Calculations on PbSnCSe (P3m1) with rev-vdW-DF2 yield a volume of 25.2 Å³ per atom.